First-principles data

| Formula | Space group | Functional | Result |
|---|---|---|---|
| AuIrS2 | C2/c | r²SCAN | mean Bader charge (Au) 0.17 e; mean Bader charge (Ir) 0.62 e; mean Bader charge (S) -0.39 e |
| Ba$_{3}$Sn$_{2}$O$_{7}$ | #139 | r²SCAN | mean Bader charge (Ba) 1.56 e; mean Bader charge (Sn) 2.55 e; mean Bader charge (O) -1.40 e |
| BaBe$_{2}$Ge$_{2}$O$_{7}$ | #31 | r²SCAN | mean Bader charge (Ba) 1.69 e; mean Bader charge (Be) 1.76 e; mean Bader charge (Ge) 2.46 e; mean Bader charge (O) -1.45 e |
| AuNbF$_{10}$ | #2 | r2SCAN+rVV10 | mean Bader charge (Au) 2.22 e; mean Bader charge (Nb) 3.11 e; mean Bader charge (F) -0.53 e |
| Mg14CrCu | P-6m2 | r²SCAN | mean Bader charge (Cr) -4.02 e; mean Bader charge (Cu) -2.68 e |
| SrAlRuO$_{6}$ | #149 | r²SCAN | mean Bader charge (Sr) 1.72 e; mean Bader charge (Al) 2.59 e; mean Bader charge (Ru) 2.39 e; mean Bader charge (O) -1.11 e |
| V$_{4}$GeC$_{2}$Sb | #187 | r²SCAN | mean Bader charge (V) 1.27 e; mean Bader charge (Ge) -0.80 e; mean Bader charge (C) -1.82 e; mean Bader charge (Sb) -0.65 e |
| HfCo$_{6}$Ge$_{6}$ | #191 | r²SCAN | mean Bader charge (Hf) 1.65 e; mean Bader charge (Co) -0.18 e; mean Bader charge (Ge) -0.09 e |
| Fe3O2F2 | Pmma | r2SCAN+U | mean Bader charge (Fe) 1.47 e; mean Bader charge (O) -1.36 e; mean Bader charge (F) -0.84 e |
| K4PdPu3O12 | Im-3m | r2SCAN+U | mean Bader charge (K) 0.86 e; mean Bader charge (Pd) 1.16 e; mean Bader charge (Pu) 2.66 e; mean Bader charge (O) -1.05 e |
| Ra3SrCa2W2O12 | R3 | r²SCAN | mean Bader charge (Ra) 1.63 e; mean Bader charge (Sr) 1.66 e; mean Bader charge (Ca) 1.58 e; mean Bader charge (W) 3.12 e; mean Bader charge (O) -1.33 e |
| Sr$_{4}$GaBi$_{4}$ | #137 | r2SCAN+rVV10 | mean Bader charge (Sr) 1.39 e; mean Bader charge (Ga) -0.03 e; mean Bader charge (Bi) -1.38 e |
| NbWNi$_{14}$ | #123 | r²SCAN | mean Bader charge (Nb) 1.30 e; mean Bader charge (W) 0.84 e; mean Bader charge (Ni) -0.15 e |
| UAsS | #129 | r²SCAN | mean Bader charge (U) 1.83 e; mean Bader charge (As) -0.58 e; mean Bader charge (S) -1.25 e |
| SrAc$_{2}$S$_{4}$ | #122 | r2SCAN+rVV10 | mean Bader charge (Sr) 1.52 e; mean Bader charge (Ac) 2.05 e; mean Bader charge (S) -1.41 e |
| Sr$_{2}$GaSn | #38 | r²SCAN | mean Bader charge (Sr) 1.33 e; mean Bader charge (Ga) -1.16 e; mean Bader charge (Sn) -1.51 e |
| Mg$_{3}$Au$_{12}$In | #123 | r²SCAN | mean Bader charge (Mg) 1.65 e; mean Bader charge (Au) -0.49 e; mean Bader charge (In) 0.89 e |
| Y$_{2}$Co | #62 | r²SCAN | mean Bader charge (Y) 1.19 e; mean Bader charge (Co) -2.39 e |
| BiCu$_{6}$S$_{6}$ | #8 | r²SCAN | mean Bader charge (Bi) 1.35 e; mean Bader charge (Cu) 0.58 e; mean Bader charge (S) -0.80 e |
| Ca$_{3}$Pd$_{7}$B$_{2}$ | #166 | r²SCAN | mean Bader charge (Ca) 1.38 e; mean Bader charge (Pd) -0.63 e; mean Bader charge (B) 0.12 e |
| Sc$_{5}$PS$_{4}$ | #71 | r²SCAN | mean Bader charge (Sc) 1.65 e; mean Bader charge (P) -1.91 e; mean Bader charge (S) -1.59 e |
| Ag$_{6}$In$_{2}$Sn | #2 | r²SCAN | mean Bader charge (Ag) -0.14 e; mean Bader charge (In) 0.34 e; mean Bader charge (Sn) 0.18 e |
| Cu$_{2}$Nb$_{8}$O$_{21}$ | #12 | r²SCAN | mean Bader charge (Cu) 0.84 e; mean Bader charge (Nb) 2.87 e; mean Bader charge (O) -1.17 e |
| Ca$_{2}$PtSn | #11 | r²SCAN | mean Bader charge (Ca) 1.38 e; mean Bader charge (Pt) -1.76 e; mean Bader charge (Sn) -1.00 e |
| Hf$_{6}$Rh$_{5}$Pd | #71 | r²SCAN | mean Bader charge (Hf) 1.62 e; mean Bader charge (Rh) -1.64 e; mean Bader charge (Pd) -1.51 e |
| MgHf$_{4}$S$_{8}$ | #12 | r²SCAN | mean Bader charge (Mg) 1.71 e; mean Bader charge (Hf) 2.11 e; mean Bader charge (S) -1.27 e |
| Hf5Pd9P7 | Amm2 | r²SCAN | mean Bader charge (Hf) 1.81 e; mean Bader charge (Pd) -0.29 e; mean Bader charge (P) -0.92 e |
| SrAu$_{2}$P$_{4}$ | #70 | r²SCAN | mean Bader charge (Sr) 1.55 e; mean Bader charge (Au) -0.37 e; mean Bader charge (P) -0.20 e |
| La$_{2}$Pt$_{4}$Ga$_{3}$Bi | #115 | r²SCAN | mean Bader charge (La) 1.69 e; mean Bader charge (Pt) -1.23 e; mean Bader charge (Ga) 0.44 e; mean Bader charge (Bi) 0.24 e |
| TaNb$_{6}$Rh$_{2}$ | #12 | r²SCAN | mean Bader charge (Ta) 0.57 e; mean Bader charge (Nb) 0.37 e; mean Bader charge (Rh) -1.40 e |
| Sr5In4Al | P4/mmm | r²SCAN | mean Bader charge (Sr) 1.27 e; mean Bader charge (In) -1.27 e; mean Bader charge (Al) -1.28 e |
| Sr$_{3}$ZnAl$_{4}$O$_{10}$ | #29 | r²SCAN | mean Bader charge (Sr) 1.63 e; mean Bader charge (Zn) 1.28 e; mean Bader charge (Al) 2.55 e; mean Bader charge (O) -1.64 e |